* rhombohedral LiCrSe$_{2}$ [R$\bar{3}$m], (11$\bar{2}$0)-oriented surface, 14.6 Å slab: r²SCAN surface formation energy 0.87 J m-2